Calculated properties

Task: estimate the LAK + Boltzmann transport with a constant mean free path result for CaAu2Ge2 (space group No. 139) (r²SCAN geometry) (remark: the same calculation in r2SCAN missed its lab check).
Answer: apparent carrier conc. n_Hall at 295 K (from magnitude of avg. RH) 8.30 ×10²² cm⁻³ and Hall mobility per nm of mean free path at 295 K 0.519 cm2/V·s

Q: What does ωB97M-V without VV10//ωB97X-D3(BJ) give for gaseous GaH2(OtBu) (name: (tert-butoxo)dihydridogallium) (remark: not checked against measurements)?
A: The electronic contribution to the mean static polarizability is 12.5 Å³.